HSE06 on r²SCAN geometries predicts that an interstitial Ru atom in OSG (SiCOH) with two methyl groups per three Si atoms (q = +1, mean over supercells) (remark: not checked against measurements; the glass is a bond-switching model) has a barrier for 10 Å migration out of its deepest site of 0.61 eV.
optB88-vdW//rev-vdW-DF2 gives the reaction Ru(acac)2(CO)* → Ru(acac)2* + CO* on Ru(10-11) (acac: acetylacetonate) (remark: the same calculation in rev-vdW-DF2 missed its lab check; an earlier saddle may be higher; no saddle was found on the path) a proposed-path barrier height above the adsorbed initial state of 0.10 eV.
optB88-vdW//rev-vdW-DF2 predicts that MoCl<sub>5</sub>* → MoCl<sub>4</sub>* + Cl* on Mo(110) precovered with 23.2 B/nm² (periodic surface cell of 1.12 square nanometres) (remark: the same calculation in rev-vdW-DF2 missed its lab check on clean surfaces' barriers; an adsorbed state may be short-lived; the saddle is mainly another motion than the bond's breaking; further bonds break past the saddle) has a reverse barrier height, E<sub>b</sub>,rev, from products at infinite separation on the surface of 3.30 eV.
r²SCAN ΔSCF on r²SCAN+rVV10 geometries predicts that a surface W atom (bonded to 10 W, and to W and Cl of the adsorbate; level with the adsorbate-free surface's top heavy atom; one of 2 alike) beside reacted WCl5 (split into Cl3W (on W) and 2 × Cl (on W)) on bare W(110) surface (at a coverage of 0.88/nm²) (remark: its lab check passed, but had no case like this; other products may be lower) has a binding energy of the W 4f7/2 photoemission line (zero at the Fermi level, calibrated using one measured line) of 31.18 eV, a ΔE<sub>B</sub>(W 4f7/2) relative to the substrate line of -0.21 eV, a W 4f7/2 XPS shift due to initial-state effects, measured from the substrate's own peak of -0.15 eV and a final-state term of ΔE<sub>B</sub>(W 4f7/2) relative to the substrate peak of -0.06 eV.
r2SCAN predicts that the Ta adatom on (101)-oriented D022 Al<sub>3</sub>Ta with an outermost layer of Al (bulk-terminated, minimum-surface-energy termination) (remark: not checked against measurements; its lowest form is Ta on Al's site plus Al adatom; a lower path may exist; this ideal face wouldn't be stable in equilibrium) has an effective attempt frequency ν* (Vineyard) for migration across [010] of 4.6 THz and a ν<sub>imag</sub> at the saddle point (magnitude), across [010] of 1.2 THz.
r²SCAN on HSE06 geometries gives C on Si's site next to interstitial F in diamond cubic Si (Fd-3m) (charge 0, spin 1/2, about Cs symmetry, nucleus: C with 4 Si at 1.95 to 2.01 Å, part of the defect, 1.95 Å from the atom with the most spin) (remark: this charge is never the stable one; probably depends on the cell's size) a N↑ − N↓ in the atom's Voronoi cell of 0.033 electrons.
transition-state theory on ωB97M-V//r²SCAN+rVV10 predicts that the reaction O-H* + Hf(OtBu)4 → O-Hf(OtBu)3* + tBuOH (Hf(OtBu)4 = tetrakis(tert-butoxo)hafnium) at a full inhibitor layer of trimethoxy(propyl)silane (bound by Si(nPr)(OMe)3 + H* → SiC5H13O2* + CH4O; 2.5 per nm²), less one molecule per cell, on amorphous HfO2 with 6.7 OH per nm² (1.19 nm² cell, gas at 10 Pa) (remark: not checked against measurements; one patch of a glass that a learned potential made; with estimated vibrations) has a log10 k<sub>des</sub> (k<sub>des</sub> in s⁻¹) for the gaseous product at 250 °C of 12.3.
ωB97M-V//PBE0-D3(BJ) predicts that the gas-phase reaction GaEt3(OMe2) → GaEt3 + Me2O (remark: this method missed its lab check) has a bond dissociation enthalpy at 298 K of 53.0 kJ/mol, a reaction Gibbs free energy at 298 K and 1 bar of 8 kJ/mol, a reaction Gibbs free energy at 500 K and 1 bar of -24 kJ/mol and a reaction Gibbs free energy at 700 K and 1 bar of -54 kJ/mol.